formula	space group	case	functional	remark	result	measured
phenakite-type Be2GeO4(21-31) slab	-	-	r2SCAN	about 0.9 eV less on a face of like energy	electron affinity χ from a semilocal functional 3.26 eV; semilocal ionization energy 8.22 eV	-
ZrCuSiAs-type LaMnAsO	-	carriers: holes	HSE06	without spin-orbit coupling	mh* in the lightest direction (HSE06) 0.45 m₀; HSE06 hole effective mass along the heaviest direction 7.17 m₀; assured m*_DOS,h (HSE06) 2.21 m₀; Nv*K* for holes (HSE06) 6.3; assured HSE06 complexity factor for holes 6.3; min[E_VB1(k) − E_VB2(k)] for the top two valence bands near the VBM (HSE06) 0.00 eV	-
Sc3Zn	Pm-3m, #221	-	r2SCAN	-	bulk modulus B0 61 GPa	-
Ag2HgSiSe4	P1, #1	-	r2SCAN	-	magnetic moment per atom 0.00 Bohr magnetons per atom	-
TmRh6Si4	P-6m2, #187	-	r2SCAN	-	crystal density 9.51 g/cm^3; decomposition energy ΔEd (compound minus competing phases) -37 meV atom⁻¹; DOS at the Fermi level 0.32 per eV per atom	-
Th2Cu2Sn(201) slab	P4/mbm, #127	-	r2SCAN	on (201), C next to Cu and Th, O to Th	energy barrier for CO2 dissociation from the molecularly adsorbed state (r²SCAN) 1.17 eV; r²SCAN transition state energy for dissociative chemisorption of CO2 -1.37 eV	-
double perovskite Ba2ScTaO6(100) slab	-	-	G₀W₀@r²SCAN, with the vacuum from r²SCAN	from the mean of two faces 2.4 eV apart	G0W0 electron affinity of the most stable surface 0.86 eV; ionisation energy of the most stable surface (G₀W₀) 6.08 eV	-
Chevrel-phase YbMo6S8	-	-	r2SCAN	-	bulk modulus B0 76 GPa	-
Bi3InSn2Se8(31-1) slab	C2/m, #12	-	r²SCAN+rVV10	-	E_surf 0.42 J/m^2	-
sulvanite-type copper vanadium telluride	-	-	r²SCAN+rVV10	-	crystal density 6.25 g/cm^3; decomposition energy ΔEd (compound minus competing phases) -26 meV atom⁻¹; cohesive energy 3.69 eV atom⁻¹	-
Ag2CdSiTe3Se	Cm, #8	-	DD-RSH-CAM with spin-orbit coupling	-	calculated band-gap energy 1.22 eV	-
γ-tricalcium orthophosphate	-	-	r2SCAN	-	shear modulus μ 49 GPa; Young modulus 129 GPa	Ca3(PO4)2 (hexagonal, R3c): Young's modulus 100 GPa (ceramic)
CaFeO(AsO4)	P212121, #19	(010) surface plane	r²SCAN+U	-	E_surf 0.71 J/m^2	-
Mg8Al8SbO8N7	P1	-	r2SCAN	-	calculated band-gap energy 2.39 eV	-
BaTe2O6	Cmcm	-	r2SCAN	-	magnetic moment per atom 0.00 Bohr magnetons per atom	-
Cu5Sn2Te7(102) slab	C2, #5	-	r2SCAN	on (102), next to Sn and Te	dissociative adsorption barrier of gas-phase H2 (r2SCAN) 0.79 eV; r²SCAN transition state energy for dissociative chemisorption of H2 0.79 eV; final-state energy for H2 dissociation onto adjacent sites (r2SCAN) 0.28 eV	-
fluorite-type PtIn2(110) slab	-	-	r²SCAN+rVV10	-	E_surf 1.19 J/m^2	-
VNi5Cu2	I4/mmm	-	r2SCAN	-	bulk modulus B0 213 GPa	-
S phase (MgCuAl2)	-	(130) surface plane	r2SCAN	-	E_surf 1.09 J/m^2	-
MnFe4Si3	Amm2	(001) surface, slab: large	r2SCAN	-	*COOH adsorption energy ΔE from r2SCAN -1.24 eV; *HCOO adsorption energy ΔE from r2SCAN -1.56 eV; ΔEad(COOH) − ΔEad(HCOO) from DFT with r²SCAN 0.318 eV	-
AcSeBr	P21/c, #14	Se-site vacancy	the study of a defect in DD-RSH-CAM (with r²SCAN+rVV10's lattice and size correction)	-	DD-RSH-CAM energy separation between the deepest defect level and the nearer of the VBM and CBM 1.99 eV; donor ionization energy of the anion vacancy relative to the conduction band edge from DD-RSH-CAM 1.36 eV	-
Ag16BiAl15Se8S24	P1, #1	-	HSE06	-	calculated band-gap energy 2.46 eV	-
V8C7	P4332, #212	dilute solid solution of bromine	r2SCAN	-	E_sol(Br_C) 5.04 eV; ΔH_sol(Br on C site) at saturation 6.39 eV; relaxation volume of Br on the C site 12.4 Å^3	-
Sr5PdNb36O96	Pm	-	r2SCAN	the magnetic order is undecided	largest atom-resolved magnetic moment 1.18 μB; spontaneous magnetization 0.01 T	-
Nd4Cu2O7	C2/m, #12	-	HSE06	4f levels left out	calculated Eg^dir 3.54 eV; calculated band-gap energy (incl. SOC) 3.19 eV	-
La4Ir2I3	P-3m1, #164	-	r²SCAN+rVV10	-	bulk modulus B0 35 GPa	-
Mo15S19(10-10) slab	P63/m, #176	-	r2SCAN	-	molecular H2 adsorption energy (DFT, r2SCAN) -0.39 eV	-
SrCaYRuO6	P21	face: (0 0 1)	r2SCAN	-	ΔG_O* − ΔG_OH* 1.22 eV; ΔG(*OH) 1.03 eV	-
Ba2Sb3(011) slab	P21/c, #14	-	r²SCAN+rVV10	-	E_surf 0.56 J/m^2	-
LiMg2AlSe4	I-42m	-	r²SCAN+U, scaled to measurement	-	r²SCAN+U emission energy Eem of Mn²⁺ 2.36 eV	-
CrMo7Br16Cl8	Cm, #8	gap: HSE06, wavelength: 589, thickness: 500	an independent-particle absorption spectrum (r²SCAN+U+rVV10, shifted to HSE06's gap)	-	calculated offset of the absorption edge above Eg 0.18 eV; refractive index n (λ = 589 nm) 2.21; optical birefringence at 589 nm 0.246	-
AgZn2InTe4	I-42m	-	a search for surface states (r²SCAN+rVV10)	may differ on a face or cut of like energy	semilocal-DFT surface bandgap 1.02 eV	-